Calculations on Mg3 Ni1 Ru2 Sn3 (P-62m) with DFT-r2SCAN yield a mean Bader charge (Mg) of 1.57 e, a mean Bader charge (Ni) of -1.69 e, a mean Bader charge (Ru) of -1.18 e and a mean Bader charge (Sn) of -0.22 e.

With r²SCAN+rVV10, we obtain for C14H10F2N2 (P21/c) a mean Bader charge (C) of 0.16 e, a mean Bader charge (H) of 0.08 e, a mean Bader charge (N) of -0.84 e and a mean Bader charge (F) of -0.70 e.

Calculations on La3 Pd8 Zn1 (R3m) with DFT-r2SCAN yield a mean Bader charge (La) of 1.50 e, a mean Bader charge (Pd) of -0.57 e and a mean Bader charge (Zn) of 0.08 e.

With DFT-r2SCAN, we obtain for Ca1 Pd2 Sr2 (P4/mbm) a mean Bader charge (Sr) of 1.24 e, a mean Bader charge (Ca) of 0.81 e and a mean Bader charge (Pd) of -1.65 e.

With r²SCAN+U, we obtain for C1 K1 Li1 Mn1 O7 P1 (P21) a mean Bader charge (K) of 0.89 e, a mean Bader charge (Li) of 0.91 e, a mean Bader charge (Mn) of 1.92 e, a mean Bader charge (C) of 2.36 e, a mean Bader charge (P) of 3.88 e and a mean Bader charge (O) of -1.42 e.

With DFT-r2SCAN, we obtain for La5Sn3 (I4/mcm) a mean Bader charge (La) of 1.09 e and a mean Bader charge (Sn) of -1.82 e.

With DFT-r2SCAN, we obtain for Ag1 Ge4 La2 Zn3 (P-4m2) a mean Bader charge (La) of 1.55 e, a mean Bader charge (Ag) of -0.35 e, a mean Bader charge (Zn) of 0.07 e and a mean Bader charge (Ge) of -0.74 e.

Calculations on Ni8 Pt1 Zr3 (R3m) with DFT-r2SCAN yield a mean Bader charge (Zr) of 1.60 e, a mean Bader charge (Ni) of -0.47 e and a mean Bader charge (Pt) of -1.03 e.